Calculated properties

Formula; Space group; System; Functional; Lowest ω_opt(Γ) (< 0 if imaginary) [1/cm]
orthorhombic tin selenide; Pnma; +6.75% shear strain between [010] and [100]; r2SCAN+rVV10; 28.95